With DFT-r2SCAN, we obtain for an O atom (bonded to 2 Ga and 2 Zn at 1.81 to 2.33 Å) in amorphous In-Ga-Zn oxide (In:Ga:Zn = 1:2:1) (defect-free, quenched sample 1) (remark: such values missed their lab check; a learned potential made the glass) a ¹⁷O NMR quadrupolar coupling parameter C_Q of 2.84 MHz and an electric field gradient asymmetry parameter of 0.50. Calculations on one impact of a neutral 6.8 eV Xe atom on pristine Pt(111) (θ<sub>i</sub> = 30° from the normal, impact parameters b<sub>1</sub> = 0.97 Å and b<sub>2</sub> = 1.60 Å (both top-layer Pt), T<sub>s</sub> = 0 K, at F<sub>max</sub> on the projectile) with PBEsol on r²SCAN geometries (remark: not checked against measurements; one trajectory, not a mean) yield a potential energy relative to the slab at rest and the projectile at infinity of 3.17 eV.